* Y2SeO6 (space group I-42m): revTPSS (remark: doubtful) hole eff. mass (directional harmonic avg.) 1.890 m₀
* CoGaB2O6 (space group R-3), no spin: SOGGA11 (remark: doubtful: it includes the strain energy of another functional's geometry) relative energy (reference: run with ferromagnetic initial moments) -799.1 meV per Co atom